First-principles data

Crystal  Space group  Functional  mh* (harmonic average over directions) [m_0]  Highest phonon frequency at q = 0 for the cell used in the calculation [cm⁻¹]
LuGaO3  R-3c  DFT-PBEsol  1.076  705.7